[r2SCAN meta-GGA] CaLaCo4 (space group F-43m), neutral Ca-on-La antisite, 24-atom cell: mean outward shift of the defect site's first shell of neighbours = -0.027 Å, largest shift of a host atom = 0.145 Å
[r2SCAN-L] RbGeF2Cl (space group P21/m, No. 11), (010)-oriented surface, 12.0 Å thick film (remark: doubtful: it includes the strain energy of another functional's geometry): surface energy = 0.16 J/m²